First-principles data

formula	space group	system	functional	remark	result
rhombohedral K3 Rb3 S1 Se3 Te2	#146	-	SOGGA11	-	ΔH_mix relative to RbKTeSe (P3m1) and RbKSSe (P3m1) 1.139 meV per atom
trigonal Cl4 Co4 O1 S3	#156	keeping the Ir4S3OCl4 lattice	rVV10	-	net magnetic moment μ 0.00 Bohr magnetons per atom
trigonal Ag2 As2 Ca1	#164	-	AM05	doubtful: it includes the strain energy of another functional's geometry	formation energy from the elements -0.30 eV atom⁻¹
orthorhombic Ag1 Ba2 Cd3 Ge4	#21	-	PBEsol	-	theoretical band-gap energy 0.00 eV
rhombohedral Mg4 Se5 Zn1	#160	-	HSE06	-	theoretical band-gap energy 2.99 eV
cubic H6 Pd1 Rb2	#225	-0.8% uniaxial deformation along [110]	PBEsol	without LO-TO splitting	top zone-centre optical mode 1951 cm-1
AuGaS2	R-3m	-	r2SCAN	-	calculated density 6.820 g/cm³; average nearest-neighbor distance 2.329 Å; unit-cell edge length a 3.603 Å; average nearest-neighbor distance at the 6-coordinate Ga site 2.449 Å
rhombohedral Ca1 Mg1 Te2	#166	-	r2SCAN	-	unit-cell edge length a 4.356 Å; cell length c 21.43 Å; calculated density 4.521 g/cm³; average nearest-neighbor distance 3.045 Å; shortest Te–neighbor distance in the first coordination shell 3.004 Å; longest Te–X distance (X = first-shell neighbor) 3.170 Å